Simulation summary

formula; symmetry; case; theory; remark; result; experiment
Al15Ge16O45(BO3); P3; -; r2SCAN; -; total magnetic moment per atom 0.00 μ_B/atom; -
Y5Zn2; C2/c; -; r2SCAN; the magnetic order is undecided; total magnetic moment per atom 0.08 μ_B/atom; -
BaTe2O6; Cmcm; -; HSE06+D3; -; E_f -1.63 eV per atom; -
Bi12In3CrO28; P1; -; r2SCAN; -; "density ρ 8.55 g cm⁻³; energy relative to competing phases 71 meV atom⁻¹; cohesive energy 4.00 eV per atom"; -
Rb4BiGa(IO3)10; C2; -; r2SCANh; -; mean atomic volume 17.5 Å^3/atom; -
ZnTe; P6422; -; r2SCAN+rVV10; -; "density ρ 6.29 g cm⁻³; energy relative to competing phases 141 meV atom⁻¹; cohesive energy 2.49 eV per atom"; ZnTe (F-43m): density = 5.6 g/cm³, cohesive energy = 2.25 eV per atom (298 K)
RhGeTe; Pbca; -; HSE06; -; calculated bandgap energy 0.66 eV; -
tetragonal inverse spinel zinc germanate; -; neutral vacancy on the oxygen sublattice, O-rich conditions; r2SCAN; -; ΔEf 4.83 eV; -
Ga3SiCN3; P3m1; -; r2SCAN; -; total magnetic moment per atom 0.00 μ_B/atom; -
HfV3O9; P21/c; -; r2SCAN+U; -; "maximum local magnetic moment 0.68 μ_B; magnetic polarization J 0.00 T; FM stabilisation energy against the most favourable competing order -1 meV per magnetic atom"; -
Cd3ZnS4; P-43m; -; QSGW with the vertex; -; "Eg (QSGW with vertex corrections) 2.84 eV; minimum direct band gap from QSGW with vertex corrections 2.84 eV"; -
CdAl4P4Se; Cm; (30-2) surface; r2SCAN+rVV10; -; surface formation energy 0.99 J m⁻²; -
V5GaC2; Immm; -; r2SCAN; -; mean atomic volume 11.3 Å^3/atom; -
silver lead pyrophosphate; P-1; -; HSE06; -; calculated bandgap energy 4.07 eV; -
Y5Ni2; C2/c; -; r2SCAN; -; bulk modulus K 55 GPa; -
TaNb4C5; Immm; (010) face; r2SCAN; -; surface formation energy 1.59 J m⁻²; -